{"compound": "hexagonal CdLaSi", "space_group": "P6_3/mmc", "method": "GGA-PBEsol", "formation energy per atom [eV/atom]": -0.52}
{"compound": "tetragonal ZnAu2Pt", "space_group": "I-4m2", "method": "GGA-PBEsol", "formation energy per atom [eV/atom]": -0.19}
{"compound": "Ga4P3N", "space_group": "R3m", "method": "PET-OMAD-S (machine-learned potential)", "formation energy per atom [eV/atom]": -0.28}
{"compound": "rhombohedral ordered Cd0.8Zn0.2Se0.2Te0.8", "space_group": "R3m", "method": "r2SCAN meta-GGA", "formation energy per atom [eV/atom]": -0.59}
{"compound": "orthorhombic PtPdCs4H4", "space_group": "Cmmm", "method": "r2SCAN meta-GGA", "formation energy per atom [eV/atom]": -0.35}
{"compound": "rhombohedral InNi2La", "space_group": "R-3m", "method": "MS-PBEl", "formation energy per atom [eV/atom]": -0.36}
{"compound": "tetragonal PtMo2W", "space_group": "P4/mmm", "method": "DFT-LDA", "formation energy per atom [eV/atom]": -0.10}
{"compound": "Cd2Zn2Se3Te", "space_group": "Pm", "method": "DFT-LDA", "formation energy per atom [eV/atom]": -0.53}
{"compound": "PtPd6Au", "space_group": "Fm-3m", "method": "optB86b-vdW", "formation energy per atom [eV/atom]": -0.03}
{"compound": "Sr4GeSeI2", "space_group": "P2/m", "method": "r2SCAN meta-GGA", "formation energy per atom [eV/atom]": -1.66}
{"compound": "orthorhombic Al4Ni2IrRu", "space_group": "Pmm2", "method": "GGA-PBEsol", "formation energy per atom [eV/atom]": -0.74}
{"compound": "orthorhombic Ti4CN3", "space_group": "Pmmm", "method": "HSE06 hybrid DFT", "formation energy per atom [eV/atom]": -1.67}
{"compound": "CdCuSb2", "space_group": "Amm2", "method": "PET-OMat-S (machine-learned potential)", "formation energy per atom [eV/atom]": 0.14}
{"compound": "hexagonal YC8", "space_group": "P6/mmm", "method": "RPA@r²SCAN", "formation energy per atom [eV/atom]": 0.02}
{"compound": "orthorhombic MoVTi2Si4", "space_group": "Pmm2", "method": "HSE06 hybrid DFT", "remark": "doubtful: it includes the strain energy of another functional's geometry", "formation energy per atom [eV/atom]": -0.40}
{"compound": "rhombohedral Tl2CaO2", "space_group": "R-3m", "method": "HSE06+D3(BJ)", "formation energy per atom [eV/atom]": -1.62}
{"compound": "ScTa5", "space_group": "Cmmm", "method": "HSE06 hybrid DFT", "remark": "doubtful: it includes the strain energy of another functional's geometry", "formation energy per atom [eV/atom]": 0.14}
{"compound": "cubic AlSr3O", "space_group": "Pm-3m", "method": "DFT-LDA", "formation energy per atom [eV/atom]": -1.30}
{"compound": "rhombohedral ordered Mg0.4Zn0.6S0.2Se0.8", "space_group": "R3m", "method": "GGA-PBEsol", "formation energy per atom [eV/atom]": -0.91}
{"compound": "monoclinic PtZrHfSe3STe2", "space_group": "Cm", "method": "r²SCAN+D3(BJ)", "formation energy per atom [eV/atom]": -1.01}
{"compound": "trigonal AgRbSiF6", "space_group": "P312", "method": "PET-MAD-S 1.6 (machine-learned potential)", "formation energy per atom [eV/atom]": -2.93}
{"compound": "trigonal NbSnHf2Se8", "space_group": "P3m1", "method": "r2SCAN meta-GGA", "remark": "doubtful: it includes the strain energy of another functional's geometry", "formation energy per atom [eV/atom]": -1.10}
{"compound": "tetragonal Zn4PbSeTe4", "space_group": "I4/mmm", "method": "r2SCAN meta-GGA", "formation energy per atom [eV/atom]": -0.28}
{"compound": "trigonal CuAuSc2Ge2", "space_group": "P3m1", "method": "HSE06 hybrid DFT", "remark": "doubtful: it includes the strain energy of another functional's geometry", "formation energy per atom [eV/atom]": -0.76}
{"compound": "monoclinic ordered AlP0.25As0.25Sb0.5", "space_group": "Cm", "method": "r2SCAN meta-GGA", "formation energy per atom [eV/atom]": -0.41}
{"compound": "rhombohedral SnTi2PbO6", "space_group": "R3m", "method": "r2SCAN meta-GGA", "formation energy per atom [eV/atom]": -2.49}
{"compound": "rhombohedral ordered In0.4Ga0.4Al0.2Sb", "space_group": "R3m", "method": "PET-OMat-S (machine-learned potential)", "formation energy per atom [eV/atom]": -0.11}
{"compound": "NaGaSeTe", "space_group": "I212121", "method": "SevenNet-0 (machine-learned potential)", "formation energy per atom [eV/atom]": -0.73}
{"compound": "tetragonal hafnium diphosphide (HfP2)", "space_group": "P4/nmm", "method": "SevenNet-l3i5 (machine-learned potential)", "formation energy per atom [eV/atom]": -0.98}
{"compound": "Sn3SiO8", "space_group": "Immm", "method": "SCAN+rVV10", "remark": "doubtful: it includes the strain energy of another functional's geometry", "formation energy per atom [eV/atom]": -2.11}
{"compound": "rhombohedral B2Al2P3Sb", "space_group": "R3m", "method": "DFT-LDA", "formation energy per atom [eV/atom]": -0.08}
{"compound": "tetragonal TaCrBa2SO5", "space_group": "I4mm", "method": "r2SCAN meta-GGA", "remark": "not the ground state", "formation energy per atom [eV/atom]": -2.73}